[transition-state theory on optB88-vdW//r2SCAN+rVV10] bare Ru(0001), reaction [C6H17N2Si]* + Ru(PhEt)(Et-chd) → [C6H17N2Si]Ru(PhEt)* + Et-chd (Ru(PhEt)(Et-chd) = (1-ethyl-1,4-cyclohexadiene)(ethylbenzene)ruthenium) at a full inhibitor layer of bis(dimethylamino)dimethylsilane (bound by SiMe2(NMe2)2 → SiC6H17N2* + ½ H2; 1.9 per nm²), 1.57 nm² cell, gas at 10 Pa (remark: not checked against measurements; the separated products may be too high; with estimated vibrations): Arrhenius-form activation energy for release of the gaseous product from the surface at 250 °C = 1.01 eV, log10(k_des/s⁻¹) of the gaseous product at 250 °C = 3.7